Calculated properties

At the r²SCAN+rVV10 level, the reaction Bi (adatom) + As (top layer) → Bi (top layer) + As (adatom) (an adatom's exchange into the top layer) on clean AlAs (110) (1.36 nm² cell) shows a Bader charge of the reacting As atom at the transition state of -0.93 e and a Bader charge of the reacting Bi atom at the transition state of -0.77 e.